1. BaSr3Te2Br4 in #6: r2SCAN+D3(BJ) ρ_calc 4.240 g cm⁻³, average nearest-neighbour interatomic distance 3.127 angstrom, unit cell dimension a 8.175 angstrom, b-axis lattice constant 4.709 angstrom, lattice parameter c 10.30 angstrom, lattice angle β of the conventional cell 105.6 °